Calculated properties

Crystal  Symmetry  Case  Method  Remark  Result
bare Si(100), with buckled dimers (p(2×2)) versus amorphous Si2N2O with 1.7 NH2, 3.4 OH and 3.4 NH per nm²  -  initial uptake of SiCl4 with no inhibitor, precursor supplied at 10 Pa  transition-state theory on rev-vdW-DF2//r2SCAN+rVV10 (no better than guessing on published processes)  this method missed its lab check on sticking probabilities; first steps on ideal surfaces, not a film's selectivity; one patch of a glass that a learned potential made; the limits are for a further step that takes 1 s or no time; the slab has a lower form; this approach missed its lab check on selectivity; uptake on bare Si may be too low  lower limit of log₁₀[r_uptake(bare Si)/r_uptake(Si₂N₂O)] at 600 °C 1.2; upper limit of the log10 uptake rate ratio, bare Si vs. Si₂N₂O, at 600 °C 2.6
diamond cubic silicon  #227  Ge-C pair (Ge_Si–Cᵢ), charge -1, Cs symmetry, local vibrational mode: the highest of 2  r²SCAN  -  harmonic wavenumber 999 1/cm; harmonic vibrational frequency (64-site supercell, single k-point) 1018 1/cm; harmonic LVM frequency (defect carbon as ¹³C instead of ¹²C) 967 1/cm
wurtzite Al₀.₇₅Sc₀.₂₅N with 8.33% Ga on the cation sublattice  -  (0001) growth plane, +2% biaxial strain, disorder represented by a single quasi-random Al₃₂Sc₁₂Ga₄N₄₈ supercell  r2SCAN+rVV10  -  CN_eff(N) 3.8; mean interatomic distance from N to its bonded neighbors 1.951 Å
ZrCuSi₂  #129  structure optimized with r2SCAN  r²SCAN  -  Fermi velocity averaged over the Fermi surface 5.85 ×10⁵ m/s
interstitial H in the near-interface region of the Al₂O₃/Al₀.₂₅Ga₀.₇₅N(0001) system  -  3.8 Å into amorphous Al₂O₃ from interface 1, Ga face (0001) of Al₀.₂₅Ga₀.₇₅N against Al₂O₃, bonded to 1 O at charge +1 and to 2 Al at charge -1  HISS  one site in one model; a metastable level in HSE06; the same calculation in HSE06 missed its lab check  E_t − E_v (0/-1), Al₀.₂₅Ga₀.₇₅N 1.71 eV
a 6-atom Ni cluster on TiN(111), with a full layer of O in the places of the next N  -  lowest form found, unreacted with the surface  r2SCAN+rVV10  this method missed its lab check; an idealized termination  cluster binding energy per atom vs. separated adatoms on the surface (positive = bound) 0.66 eV; energy cost of splitting off one atom as an isolated adatom 0.88 eV; formation energy per atom relative to the bulk metal 1.67 eV; cohesive energy per atom of the adsorbed cluster, including its bonding to the surface, vs. free atoms (positive = bound) 3.18 eV; fragmentation energy, N → 3 + 3 atoms, both fragments adsorbed 1.11 eV
cubic diamond (carbon)  -  Mg-C pair (Mg_C–Cᵢ), charge -2, atom: C with 4 C at 1.33 to 1.52 Å, part of the defect  HSE06 ΔSCF on r2SCAN geometries  such values missed their lab check  change in carbon 1s binding energy from its perfect-crystal value -2.79 eV
Ti  P63/mmc  extrinsic stacking fault on (0001)  r²SCAN  rough  expansion normal to the fault plane 0.12 Å
Mo(NtBu)2(NMe2)2 adsorbed on α-cristobalite SiO2(101) with 4.9 single silanols per nm²  -  associative (non-dissociative) adsorption at 0.61 nm⁻²  r2SCAN+rVV10  -  total Bader charge summed over the adsorbate atoms, net of nuclear charge 0.13 e; vacuum level shift upon adsorption -1.09 eV
W (tungsten)  #223  shear displacement by [100] across the (011) plane, slip between atomic layers separated by 0.89 Å  RPBE on r2SCAN geometries  not checked against measurements  unstable stacking fault energy γ_usf with relaxation only normal to the slip plane 2674 mJ/m²
(Cp)* → CHCHCHCHCH* step on the Rh(111) surface  -  -  RPBE//rev-vdW-DF2  -  activation energy from the adsorbed reactant 1.23 eV
amorphous oxide with a metal composition of In:Ga:Zn = 4:2:3  -  Ga atom (bonded to 4 O and 1 H; to 4 O without the defect; 1.97 Å from the defect) at interstitial H (charge -1; as H on metal; nearest metals In at 1.9 Å, Ga at 2.0 Å, Ga at 2.1 Å, Ga at 2.8 Å and Zn at 3.4 Å)  LAK on r2SCAN geometries  such values missed their lab check; a learned potential made the glass; usually not the lowest form at this charge  NQCC C_Q for Ga-71 -17.5 MHz
otherwise bare Si(001)-2×1 surface with a full top layer of Sb atoms  -  reaction Bi (adatom) + Sb (top layer) → Bi (top layer) + Sb (adatom) (incorporation of an adatom), 2.36 nm² slab cell  r2SCAN+rVV10  includes a rearrangement of the surface  mean length of the bonds between bismuth in the uppermost layer and neighbouring host atoms 2.80 Å
isolated neutral Zn–Re diatomic system  -  lowest-lying state found, classical elastic scattering, repulsive part of the interaction, vs. relative kinetic energy  scalar-relativistic ωB97M-V  not checked against measurements  MTCS at 100 eV 4.42 Å²; MTCS at 300 eV 2.82 Å²; MTCS at 1000 eV 1.62 Å²; MTCS at 3000 eV 0.916 Å²
wurtzite Al₀.₉₁₇B₀.₀₈₃N, 180° domain wall, (101̄0) wall plane  -  IDB* zigzag wall, one random alloy configuration, 216-site supercell  r2SCAN on r2SCAN+rVV10 geometries  not checked against measurements  γ_DW 231 mJ/m²; mean barrier for sideways motion of the flat domain wall by one step 511 mJ/m²
the reaction Me-amd* + HCOOH* → HMe-amd* + HCOO* on Ni(111)  -  HMe-amd: N,N'-dimethylacetamidine, Me-amd: N,N'-dimethylacetamidinate  harmonic transition-state theory on optB88-vdW//rev-vdW-DF2  the same calculation in rev-vdW-DF2 missed its lab check on barriers  log10 of the forward rate constant in s⁻¹ at 200 °C, per site at unit coverages 8.2; log10 of the forward rate constant in s⁻¹ at 300 °C, per site at unit coverages 8.8; log10 of the forward rate constant in s⁻¹ at 400 °C, per site at unit coverages 9.2; log10 of the reverse rate coefficient in s⁻¹ per surface site at 300 °C, for unit coverages of the reacting species 7.2